compound & space group & case & theory & remark & electron affinity [eV] & measured \\
\hline
GeSb2Te4 & R3m & 2D sheet, layer number N = 1 & rev-vdW-DF2 & doubtful & 4.38 & - \\
Bi2OS2 & P4/nmm & 2D sheet, 2 layers thick & optB88-vdW & - & 4.61 & - \\
In2SeS & Cm & 2D sheet, layer number N = 1 & PBE+D3 & doubtful & 4.19 & - \\
In2PAs(001) slab & P213 & 3.7-Å-thick slab & GGA-PBE & - & 3.63 & - \\
cubic GaP(110) slab & - & 9.6-Å-thick slab & HSE06@PBE & - & 4.11 & electron affinity = 3.45 eV (single crystal, (110) face, cleaved surface, approximate preliminary value, photoemission) \\
Pb4SnSe5(100) slab & I4/mmm & 8.6-Å-thick slab & GGA-PBE & - & 3.51 & - \\
2H-WTe2 & P63/mmc & sheet, 2 layers & vdW-DF-cx & - & 3.76 & - \\
Ge2Si3(001) slab & C2/m & 10.7 Å thick hydrogen-passivated film & GGA-PBE & - & 3.63 & - \\
LaNdO3 & P3m1 & (11-20) surface, 3.8 Å film & DFT-LDA & - & 2.49 & - \\
alpha-cristobalite GeO2(001) slab & - & 5.4-Å-thick slab & PBE+D3(BJ) & - & 5.56 & - \\
CdMnCl4 & P2/m & 2D sheet, 2 layers thick & DFT-LDA & - & 4.87 & - \\
InGaAs2(11-20) slab & P3m1 & 4.1-Å-thick slab & r²SCAN & - & 3.64 & - \\
Ga4Te2SeS & - & 2D sheet & PBE0@PBE & doubtful & 3.37 & - \\
alpha-cristobalite-like CO2 & P41212 & (101) surface, 9.9 Å film & GGA-PBE & - & 4.71 & - \\
ThCl4(110) slab & I41/amd & 9.0-Å-thick slab & r²SCAN+rVV10 & - & 4.42 & - \\
In2NP(11-20) slab & P3m1 & 7.8-Å-thick slab & PBE+D3(BJ) & - & 4.61 & - \\
GeBiSbTe4 & - & 2D sheet & HSE06@PBE & - & 4.06 & - \\
ZrHfO4(010) slab & Pmmn & 7.1-Å-thick slab & GGA-PBE & - & 2.29 & - \\
Ga3TeSe2 & - & sheet & rSCAN & - & 3.95 & - \\
Sn2GeSi(11-20) slab & R3m & 8.7 Å thick hydrogen-passivated film & GGA-PBE & - & 3.73 & - \\
InS & P63/mmc & 2D sheet, 4 layers thick & DFT-LDA & - & 5.23 & - \\
wurtzite AlSb(11-20) slab & P63mc & 4.4-Å-thick slab & LAK & - & 3.65 & AlSb (F-43m): electron affinity = 3.64 eV \\
diamond cubic Si(001) slab & - & 12.2 Å thick hydrogen-passivated film & r²SCAN & - & 3.81 & - \\
GaAl4P4As(11-20) slab & R3m & 3.9-Å-thick slab & AM05 & - & 3.52 & - \\